Sc at the Σ5 (001) twist grain boundary in bcc Mo, one solute atom per 0.99 nm²
functional: RPBE
remark: the same calculation in r2SCAN missed its lab check
energy change on moving the solute from a substitutional site in bulk Mo to the most stable segregation site: -0.40 eV